First-principles data

Li2Si in R-3m, In substituting for Si, 1 in 8
functional: DFT (r2SCAN)
ΔE_sub: 0.28 eV

TaWMoP3 in P3m1, S substituting for P (next to 3 Ta and 3 W), 1 in 12
functional: DFT (r2SCAN)
ΔE_sub: 0.48 eV

rhombohedral Al4C3, P_C defect (5-fold site), 1 in every 12 substituted
functional: PET-OMat-S (machine-learned potential)
ΔE_sub: 1.13 eV

InSb, Cd_In defect, 1 in every 16 substituted
functional: PBE+D3(BJ)
remark: doubtful: it includes the strain energy of another functional's geometry
ΔE_sub: 0.41 eV